Computed values

With PBEsol, we obtain for Ca3Li3SbPAs (P-6) an E_f of -1.0 eV per atom.
Calculations on Ga4Sn3Pb (I-42m) with PBEsol yield an E_f of 0.1 eV per atom.
With revPBE, we obtain for Ag5In3Sb4 (Pmm2) (remark: doubtful: it includes the strain energy of another functional's geometry) an E_f of 0.1 eV per atom.
In experiments on CuInTe2 (I-42d), the formation enthalpy is -107.1 kJ/mol. Calculations on CuInTe2 (copper indium telluride) (R3m) with RPBE (remark: doubtful: it includes the strain energy of another functional's geometry) yield an E_f of -0.2 eV per atom.
With LAK, we obtain for Sn2InN (P63/mmc) (remark: doubtful: it includes the strain energy of another functional's geometry) an E_f of 0.5 eV per atom.
With PBEsol, we obtain for ordered Hf0.5Zr0.5 (P-6m2) an E_f of 0.0 eV per atom.
With MACE-MPA-0 (machine-learned potential), we obtain for ordered Ga0.75Al0.25N (R-3m) an E_f of -0.3 eV per atom.
Calculations on ordered CsBr0.75Cl0.25 (Im-3m) with MACE-MPA-0 (machine-learned potential) yield an E_f of -1.9 eV per atom.
Calculations on YScGaN3 (P3m1) with PBE (remark: doubtful: it includes the strain energy of another functional's geometry) yield an E_f of -1.1 eV per atom.
With PBEsol, we obtain for Fe2CoPt3Ni2 (Pmm2) (remark: doubtful) an E_f of -0.1 eV per atom.
Experiment gives GeBi2Te4 (R-3m) a formation enthalpy of -114 kJ/mol. With SevenNet-0 (machine-learned potential), we obtain for GeBi2Te4 (I-4m2) an E_f of -0.1 eV per atom.
Calculations on TiMo3Fe8 (P3m1) with LDA yield an E_f of -0.2 eV per atom.
Calculations on Sc2GaAl3N6 (Cm) with PBEsol yield an E_f of -1.3 eV per atom.
With WC, we obtain for CuCd2GaTe4 (Cm) an E_f of -0.2 eV per atom.
Calculations on ordered Mg0.5Zn0.5O (P3m1) with SevenNet-l3i5 (machine-learned potential) yield an E_f of -2.0 eV per atom.
With LDA, we obtain for PtNi2 (P-3m1) (remark: doubtful: it includes the strain energy of another functional's geometry) an E_f of 0.0 eV per atom.
With r²SCAN, we obtain for Hf6C5N (C2/m) an E_f of -1.3 eV per atom.
With PET-OMat-S (machine-learned potential), we obtain for GeSc3SbSe7 (P3m1) (remark: doubtful: it includes the strain energy of another functional's geometry) an E_f of -1.1 eV per atom.
With MACE-MPA-0 (machine-learned potential), we obtain for Ta5Nb2Ru7 (P4/mmm) an E_f of -0.3 eV per atom.
With PET-OMat-S (machine-learned potential), we obtain for Ta4Co7Ag (C2/m) an E_f of -0.1 eV per atom.
Calculations on NiIn2 (Fm-3m) with LAK yield an E_f of -0.1 eV per atom.
Calculations on PbCdSSe (P4/mmm) with r²SCAN yield an E_f of -0.6 eV per atom.
Calculations on Ti2Zr2MoC5 (R3m) with MACE-MPA-0 (machine-learned potential) yield an E_f of -0.6 eV per atom.
Calculations on NaV2O5 (Pmmn) (initial space group: Pmn21) with PBEsol yield an E_f of -2.4 eV per atom.
With LDA, we obtain for Nb4CP3 (P3m1) an E_f of -0.8 eV per atom.
Calculations on ScMn2SbO6 (Fm-3m) with PBEsol (remark: not the ground state) yield an E_f of -1.5 eV per atom.
Calculations on FePt5 (P-3m1) with PBEsol (remark: doubtful: it includes the strain energy of another functional's geometry) yield an E_f of -0.1 eV per atom.
With PET-MAD-S 1.6 (machine-learned potential), we obtain for InGa2Al2Sb5 (R3m) an E_f of -0.2 eV per atom.
With r²SCAN, we obtain for TaRuIrCo (Pmmm) an E_f of -0.4 eV per atom.
With r²SCAN, we obtain for HgTe5 (Pmna) (remark: doubtful: it includes the strain energy of another functional's geometry) an E_f of 0.2 eV per atom.
Calculations on Ga3P2As (P3m1) with PBEsol yield an E_f of -0.4 eV per atom.
With PBEsol, we obtain for SnCSi (C2/m) an E_f of 0.5 eV per atom.